HSE06 run on Rb2(SH)(SeH) in Pm finished: net spin moment = 0.00 μB/atom
r2SCAN+rVV10 run on CuMg3AlTe5 in P3m1, no spin finished: heat of formation = -0.72 eV per atom
r2SCAN run on Pr4Ni25 in P6_3/mmc finished: volumetric mass density = 8.81 g/cm³, formation energy with respect to competing phases = 40 meV per atom, total DOS at the Fermi energy = 0.80 per eV per atom
r2SCAN+rVV10 run on SrGe2 (strontium digermanide) in P6_3mc finished: heat of formation = -0.58 eV per atom
r2SCAN run on TiNiSi in P-62m finished: average energy of a set of vacancies = 1.89 eV
r2SCAN+U run on K2V3O8 in P4bm finished: volume = 16.1 Å^3/atom
r2SCANh run on Na4RuIr3Ge4 in P-42m finished: volumetric mass density = 7.50 g/cm³, formation energy with respect to competing phases = 13 meV per atom
r2SCAN run on CaMgHf2N4 in P2/c, (121) facet finished: E_surf = 1.08 J m⁻²
HSE06 run on Y2Ti3O9 in Pnma finished: calculated minimum direct energy gap = 3.91 eV, calculated Eg^SOC = 3.88 eV
HSE06 (on a learned potential's structures, which DFT didn't relax again where its forces were small, with any size correction from that potential's own relaxations, and in HSE06's lattice) run on alpha-Bi2O3 in P21/c, ion: Cu, by: interstitial, directions: 1 finished: HSE06-calculated migration energy Em of Cu_i along the easiest route = 0.8 eV
r2SCAN run on ZrPd2Pt in Cmcm finished: volumetric mass density = 12.88 g/cm³, formation energy with respect to competing phases = -22 meV per atom, cohesive energy (E_coh) = 5.86 eV per atom, total DOS at the Fermi energy = 0.17 per eV per atom
r2SCAN run on BaNb2O3 in Cmcm finished: net spin moment = 0.00 μB/atom
HSE06 run on MgHf(BO3)2 in R-3 finished: calculated minimum direct energy gap = 6.95 eV, calculated Eg^SOC = 6.78 eV
r2SCAN run on Y2O2Se (yttrium oxyselenide) in P-3m1 finished: calculated E_gap = 2.56 eV
r2SCAN run on LiTa2N3 in P6_3/mcm finished: compression modulus = 258 GPa
r2SCAN run on Sc7O3N4 in R3m finished: calculated E_gap = 0.00 eV